DFT results

r2SCAN gives the (110) surface plane of rock-salt TaC (TaC termination above TaC) a mean tensile surface stress (τ11 + τ22)/2 of 2.3 N/m. r2SCAN predicts that the (210) surface of cubic perovskite SrCoO3 (space group Pm-3m) (ending in half a plane of SrO over CoO2) has a mean tensile surface stress (τ11 + τ22)/2 of -0.8 N/m. r2SCAN gives the (001) surface plane of AlAuCa (space group Pnma) (Ca termination above Au) a mean tensile surface stress (τ11 + τ22)/2 of 1.0 N/m. r2SCAN gives the (10-10) surface plane of Zn2LaBaGe2 (space group P-3m1) (ZnGe termination above BaLa) a mean tensile surface stress (τ11 + τ22)/2 of 1.2 N/m. r2SCAN gives the (101) surface of CaAu2Si2 (space group I4/mmm) (ending in half a plane of Ca over Au) a mean tensile surface stress (τ11 + τ22)/2 of 0.8 N/m. r2SCAN predicts that the (11-20) surface of YSc2Mg6 (space group P6/mmm) (ending in Mg (out of 3 Mg) over 2 Mg (out of 3 Mg) and YSc2) has a mean tensile surface stress (τ11 + τ22)/2 of 0.6 N/m. r2SCAN predicts that the (110) surface of Sr3Al2P4 (space group C2/c) (ending in AlP over Sr) has a mean tensile surface stress (τ11 + τ22)/2 of 0.9 N/m. r2SCAN gives the (20-3) surface plane of SrP3 (space group C2/m) (SrP5 termination above SrP) a mean tensile surface stress (τ11 + τ22)/2 of 0.5 N/m.